Calculated properties

Compound & System & Theory & Remark & Result \\
\hline
indium zinc oxide (amorphous, 5 In per 1 Zn) & O atom (bonded to 3 In and 1 Zn; 3.26 Å from the defect) at an O vacancy (charge +2; the missing O was bonded to 4 In; nearest metals In at 2.3 Å, In at 2.7 Å, In at 2.7 Å, In at 2.9 Å and In at 3.5 Å) & HSE06 on r²SCAN geometries & such values missed their lab check; a learned potential made the glass; includes a lasting rearrangement of the glass & quadrupole coupling C_Q of ¹⁷O -3.12 MHz \\
indium gallium oxide (amorphous, 1 In per 2 Ga) & O atom (bonded to 2 In and 2 Ga; 3.16 Å from the defect) at an O vacancy holding two H (charge +2; as one H on metal and a hydroxyl; the missing O was bonded to 3 Ga; nearest metals Ga at 1.8 Å, Ga at 2.3 Å, Ga at 2.7 Å, Ga at 3.0 Å and Ga at 3.0 Å) & HSE06 on r²SCAN geometries & such values missed their lab check; a learned potential made the glass; the sign means little, as η is near 1 & quadrupole coupling C_Q of ¹⁷O -2.35 MHz \\
indium zinc oxide (amorphous, 2 In per 1 Zn) & O atom (bonded to 3 In and 1 Zn; 3.28 Å from the defect) at two interstitial H from a split H2 (charge 0; as one H on metal and a hydroxyl; the metals nearest to either H are Zn at 1.8 Å, In at 2.0 Å, Zn at 2.5 Å, In at 2.6 Å and In at 2.6 Å) & LAK on r²SCAN geometries & such values missed their lab check; a learned potential made the glass & quadrupole coupling C_Q of ¹⁷O -1.69 MHz \\
amorphous multicomponent oxide with In, Ga and Zn cations in a mole ratio of 2:1:3 & O atom (bonded to 2 In, 1 Ga and 1 Zn; 3.03 Å from the defect) at interstitial H (charge -1; as H on metal; nearest metals Zn at 1.7 Å, Zn at 1.7 Å, Zn at 2.5 Å, Zn at 2.7 Å and In at 3.0 Å) & r²SCAN & such values missed their lab check; a learned potential made the glass; usually not the lowest form at this charge; includes a lasting rearrangement of the glass & quadrupole coupling C_Q of ¹⁷O 2.02 MHz; field-gradient asymmetry η 0.63 \\